a-InGaZnO₄ cooled at a rate of 3 × 10¹² K/s, O atom (bonded to 3 Ga; 3.99 Å from the defect) at interstitial H (charge +1; as a hydroxyl; nearest metals Ga at 2.5 Å, Ga at 2.6 Å, In at 2.6 Å, In at 2.7 Å and In at 2.7 Å) | r²SCAN (remark: such values missed their lab check; a learned potential made the glass) | ¹⁷O quadrupolar coupling constant C_Q: 5.32 MHz | asymmetry parameter η of the electric field gradient tensor: 0.34
non-crystalline In-Ga oxide of metal composition In:Ga = 1:1, O atom (bonded to 3 In and 1 Ga at 1.92 to 2.42 Å), defect-free, melt-quenched sample 1 | r2SCAN with semicore states (remark: such values missed their lab check; a learned potential made the glass) | ¹⁷O quadrupolar coupling constant C_Q: -3.78 MHz
amorphous In-Ga-Zn oxide (In:Ga:Zn = 1:1:2), O atom (bonded to 2 In and 2 Zn; 3.54 Å from the defect) at interstitial H (charge -1; as H on metal; nearest metals Zn at 1.7 Å, Zn at 1.7 Å, Zn at 2.7 Å, In at 2.9 Å and Zn at 3.0 Å) | r²SCAN (remark: such values missed their lab check; a learned potential made the glass; usually not the lowest form at this charge) | ¹⁷O quadrupolar coupling constant C_Q: 4.36 MHz | asymmetry parameter η of the electric field gradient tensor: 0.49
amorphous In-Ga-Zn oxide (In:Ga:Zn = 3:1:2), O atom (bonded to 3 In and 1 Zn; 3.73 Å from the defect) at interstitial H (charge +1; as a hydroxyl; nearest metals Zn at 2.3 Å, Zn at 2.3 Å, In at 2.6 Å, In at 2.9 Å and In at 3.0 Å) | HSE06 on r2SCAN geometries (remark: such values missed their lab check; a learned potential made the glass) | ¹⁷O quadrupolar coupling constant C_Q: -2.80 MHz
amorphous In-Ga-Zn oxide (In:Ga:Zn = 1:2:1), O atom (bonded to 1 In, 1 Ga and 1 Zn; 2.75 Å from the defect) at interstitial H (charge +1; as a hydroxyl; nearest metals Zn at 2.4 Å, Ga at 2.4 Å, In at 2.4 Å, Ga at 2.8 Å and In at 2.8 Å) | HSE06 on r2SCAN geometries (remark: such values missed their lab check; a learned potential made the glass) | ¹⁷O quadrupolar coupling constant C_Q: 5.73 MHz
amorphous In-Ga-Zn oxide (In:Ga:Zn = 10:1:1), O atom (bonded to 3 In; 3.14 Å from the defect) at an O vacancy (charge +2; the missing O was bonded to 3 In and 1 Zn; nearest metals Zn at 2.3 Å, In at 2.3 Å, In at 2.4 Å, In at 2.7 Å and Zn at 3.1 Å) | r²SCAN (remark: such values missed their lab check; a learned potential made the glass) | ¹⁷O quadrupolar coupling constant C_Q: 6.12 MHz | asymmetry parameter η of the electric field gradient tensor: 0.55
amorphous oxide with a metal composition of In:Ga:Zn = 2:1:1, O atom (bonded to 2 In and 1 Ga; to 2 In, 1 Ga and 1 Zn without the defect; 3.66 Å from the defect) at an O vacancy (charge 0; the missing O was bonded to 1 In, 1 Ga and 1 Zn; nearest metals Zn at 1.5 Å, Ga at 1.7 Å, In at 2.1 Å, Ga at 2.9 Å and Zn at 3.5 Å) | LAK on r2SCAN geometries (remark: such values missed their lab check; a learned potential made the glass) | ¹⁷O quadrupolar coupling constant C_Q: 4.37 MHz
amorphous Ga2O3, O atom (bonded to 3 Ga at 1.85 to 1.96 Å), defect-free, quenched sample 4 | r2SCAN with semicore states (remark: such values missed their lab check; a learned potential made the glass) | ¹⁷O quadrupolar coupling constant C_Q: 5.91 MHz
amorphous oxide with a metal composition of In:Ga:Zn = 3:1:1, O atom (bonded to 1 In, 1 Ga and 1 Zn at 1.79 to 2.11 Å), defect-free, melt-quenched sample 4 | HSE06 on r2SCAN geometries (remark: such values missed their lab check; a learned potential made the glass) | ¹⁷O quadrupolar coupling constant C_Q: 5.82 MHz
amorphous In-Ga-Zn oxide (In:Ga:Zn = 1:3:2), O atom (bonded to 3 Ga; 2.46 Å from the defect) at interstitial H (charge +1; as a hydroxyl; nearest metals Ga at 2.4 Å, Zn at 2.5 Å, Ga at 2.9 Å, In at 3.0 Å and In at 3.0 Å) | HSE06 on r2SCAN geometries (remark: such values missed their lab check; a learned potential made the glass) | ¹⁷O quadrupolar coupling constant C_Q: 4.81 MHz
amorphous oxide with a metal composition of In:Ga:Zn = 1:1:4, O atom (bonded to 1 In, 1 Ga and 1 Zn; 3.23 Å from the defect) at an O vacancy holding one H (charge +1; as H on metal; the missing O was bonded to 2 Ga and 1 Zn; nearest metals Zn at 1.9 Å, Ga at 1.9 Å, Ga at 1.9 Å, Ga at 3.2 Å and Ga at 3.4 Å) | HSE06 on r2SCAN geometries (remark: such values missed their lab check; a learned potential made the glass) | ¹⁷O quadrupolar coupling constant C_Q: 5.57 MHz